Calculated properties

Formula & Space group & System & Functional & Result \\
\hline
Sb4Se3Te3(010) & #12 & slab thickness = 6.2 Å & DFT-PBEsol & average nearest-neighbour interatomic distance 2.748 angstrom; film thickness (nucleus to nucleus) 4.418 angstrom; smallest interatomic separation 2.585 angstrom \\
rutile F2Mg(101) & #136 & slab thickness = 7.7 Å & DFT-r2SCAN & average nearest-neighbour interatomic distance 1.936 angstrom; film thickness (nucleus to nucleus) 6.508 angstrom; smallest interatomic separation 1.892 angstrom \\
Ge4ScV(110) & #22 & slab thickness = 6.6 Å & DFT-PBE & average nearest-neighbour interatomic distance 2.564 angstrom; film thickness (nucleus to nucleus) 6.161 angstrom; smallest interatomic separation 2.495 angstrom \\
B2 CoAl & Pm-3m & (110) surface, 8.0 Å film & DFT-PBEsol & average nearest-neighbour interatomic distance 2.411 angstrom; film thickness (nucleus to nucleus) 6.184 angstrom; smallest interatomic separation 2.380 angstrom \\
CoFe2Ni(110) & #47 & slab thickness = 6.2 Å & DFT-PBE & average nearest-neighbour interatomic distance 2.414 angstrom; film thickness (nucleus to nucleus) 4.217 angstrom; smallest interatomic separation 2.353 angstrom \\
C2SiW(11-20) & #156 & slab thickness = 4.6 Å & DFT-PBEsol & average nearest-neighbour interatomic distance 1.865 angstrom; film thickness (nucleus to nucleus) 3.249 angstrom; smallest interatomic separation 1.814 angstrom \\
TiNbRu2 & P4/mmm & (110) surface, 6.6 Å film & DFT-PBE & average nearest-neighbour interatomic distance 2.653 angstrom; film thickness (nucleus to nucleus) 4.562 angstrom; smallest interatomic separation 2.598 angstrom \\
Ge4Se3Te & - & 2D sheet & DFT-PBE & average nearest-neighbour interatomic distance 2.582 angstrom; thickness between the outermost atoms 2.873 angstrom; a 8.097 angstrom; lattice constant b 8.682 angstrom; average distance from Se to its 3 nearest neighbors 2.619 angstrom; average distance from Te to its 3 nearest neighbors 2.839 angstrom \\
O4TiZr & - & (100) thin film, thickness ≈ 8 Å, S substituted for the outermost O & DFT-PBE & average nearest-neighbour interatomic distance 1.959 angstrom; thickness between the outermost atoms 8.748 angstrom; separation between a replacement atom and the closest atom in the rest of the thin film 2.464 angstrom \\
AlCdInS4 & #160 & 2D sheet, 1-layer & PBE+D3(BJ) & average nearest-neighbour interatomic distance 2.376 angstrom; thickness between the outermost atoms 9.515 angstrom; a 3.837 angstrom \\
AlInO3(001) & #12 & slab thickness = 5.9 Å & DFT-PBE & average nearest-neighbour interatomic distance 1.845 angstrom; film thickness (nucleus to nucleus) 4.714 angstrom; smallest interatomic separation 1.758 angstrom \\
MoS4W & #6 & 2D sheet, 1-layer & PBE+D3(BJ) & average nearest-neighbour interatomic distance 2.405 angstrom; thickness between the outermost atoms 3.143 angstrom; a 3.156 angstrom; lattice constant b 5.468 angstrom \\
Co3Cu2(001) & #71 & slab thickness = 19.0 Å & DFT-PBE & average nearest-neighbour interatomic distance 2.450 angstrom; film thickness (nucleus to nucleus) 17.64 angstrom; smallest interatomic separation 2.367 angstrom \\
monoclinic GaInO3(100) & - & slab thickness = 19.0 Å & DFT-PBEsol & average nearest-neighbour interatomic distance 1.905 angstrom; film thickness (nucleus to nucleus) 16.99 angstrom; smallest interatomic separation 1.821 angstrom \\
WC-type NbN & P-6m2 & (11-20) surface, 4.4 Å film & DFT-PBE & average nearest-neighbour interatomic distance 2.115 angstrom; film thickness (nucleus to nucleus) 2.779 angstrom; smallest interatomic separation 2.068 angstrom \\
As3Ga2In2Sb(11-20) & #160 & slab thickness = 10.6 Å & DFT-PBEsol & average nearest-neighbour interatomic distance 2.532 angstrom; film thickness (nucleus to nucleus) 9.198 angstrom; smallest interatomic separation 2.419 angstrom \\
HfPd2 & - & (110) thin film, thickness ≈ 10 Å, Zn substituted for the outermost Pd & DFT-PBE & average nearest-neighbour interatomic distance 2.713 angstrom; thickness between the outermost atoms 7.543 angstrom; separation between a replacement atom and the closest atom in the rest of the thin film 2.847 angstrom \\
B2 MnRh(110) & - & slab thickness = 12.7 Å & DFT-PBEsol & average nearest-neighbour interatomic distance 2.549 angstrom; film thickness (nucleus to nucleus) 10.70 angstrom; smallest interatomic separation 2.479 angstrom \\
PRu2Sb(010) & #31 & slab thickness = 6.5 Å & DFT-PBE & average nearest-neighbour interatomic distance 2.446 angstrom; film thickness (nucleus to nucleus) 5.835 angstrom; smallest interatomic separation 2.342 angstrom \\
Si2TiW(100) & #44 & slab thickness = 7.7 Å & DFT-PBEsol & average nearest-neighbour interatomic distance 2.513 angstrom; film thickness (nucleus to nucleus) 6.062 angstrom; smallest interatomic separation 2.446 angstrom \\
CaMg2 & P63/mmc & (10-10) surface, 5.4 Å film & DFT-r2SCAN & average nearest-neighbour interatomic distance 3.182 angstrom; film thickness (nucleus to nucleus) 3.749 angstrom; smallest interatomic separation 3.010 angstrom \\
Br4InRb(010) & #14 & slab thickness = 7.2 Å & DFT-PBEsol & average nearest-neighbour interatomic distance 2.667 angstrom; film thickness (nucleus to nucleus) 6.726 angstrom; smallest interatomic separation 2.521 angstrom \\
Hg2K & - & (110) thin film, thickness ≈ 11 Å, Zn substituted for the outermost Hg & DFT-PBEsol & average nearest-neighbour interatomic distance 3.030 angstrom; thickness between the outermost atoms 9.236 angstrom; separation between a replacement atom and the closest atom in the rest of the thin film 2.687 angstrom \\
GaSbTi(100) & #43 & slab thickness = 3.9 Å & DFT-PBEsol & average nearest-neighbour interatomic distance 2.607 angstrom; film thickness (nucleus to nucleus) 3.312 angstrom; smallest interatomic separation 2.486 angstrom \\
W2MoS3Se3 & Cm & sheet, 2 layers & PBE+D3(BJ) & average nearest-neighbour interatomic distance 2.444 angstrom; thickness between the outermost atoms 9.688 angstrom; mean interlayer spacing ⟨d⟩ 6.250 angstrom \\
NbSi6Ta2(001) & #21 & slab thickness = 13.1 Å & DFT-r2SCAN & average nearest-neighbour interatomic distance 2.580 angstrom; film thickness (nucleus to nucleus) 11.13 angstrom; smallest interatomic separation 2.529 angstrom \\
MoReS4 & #51 & 2D sheet, 1-layer & PBE+D3(BJ) & average nearest-neighbour interatomic distance 2.391 angstrom; thickness between the outermost atoms 3.306 angstrom; a 3.100 angstrom; lattice constant b 5.490 angstrom \\
wurtzite MgO(10-10) & - & slab thickness = 17.2 Å & DFT-PBEsol & average nearest-neighbour interatomic distance 1.948 angstrom; film thickness (nucleus to nucleus) 15.12 angstrom; smallest interatomic separation 1.887 angstrom \\
Cd3ZnS2Se2 & R3m & (11-20) surface, 4.1 Å film & DFT-PBEsol & average nearest-neighbour interatomic distance 2.421 angstrom; film thickness (nucleus to nucleus) 2.794 angstrom; smallest interatomic separation 2.240 angstrom \\
Ni2Au & C2/m & (100) surface, 19.6 Å film & DFT-PBE & average nearest-neighbour interatomic distance 2.555 angstrom; film thickness (nucleus to nucleus) 17.51 angstrom; smallest interatomic separation 2.474 angstrom \\
BaSi2(11-20) & #191 & slab thickness = 12.3 Å & DFT-PBEsol & average nearest-neighbour interatomic distance 2.712 angstrom; film thickness (nucleus to nucleus) 10.75 angstrom; smallest interatomic separation 2.351 angstrom \\
AuCuIn(001) & #63 & slab thickness = 9.1 Å & DFT-PBE & average nearest-neighbour interatomic distance 2.752 angstrom; film thickness (nucleus to nucleus) 7.251 angstrom; smallest interatomic separation 2.701 angstrom \\